DFT results

crystal & space group & case & method & remark & Ea of Os net-transport diffusivity (not tracer) at 300 °C, ⊥ c [eV] & base-10 logarithm of the in-plane (basal) diffusion coefficient of Os for net transport rather than tracer motion, in cm²/s, at 100 °C & base-10 logarithm of the in-plane (basal) diffusion coefficient of Os for net transport rather than tracer motion, in cm²/s, at 300 °C & base-10 logarithm of the in-plane (basal) diffusion coefficient of Os for net transport rather than tracer motion, in cm²/s, at 400 °C & in-plane (basal) D0 for net mass transport of Os, non-tracer [cm²/s] & activation volume for Os diffusion perpendicular to the c axis, net transport rather than tracer [atomic volumes] \\
\hline
Os2Al3 & I4/mmm & 0.2 at.% excess Al & r²SCAN + transition-state theory with r²SCAN vibrations & this method missed its lab check on diffusion in compounds; uses lower magnetic states in which it wasn't relaxed; a lower path may exist & 3.03 & -47.0 & -32.8 & -28.8 & 7e-07 & 0.75 \\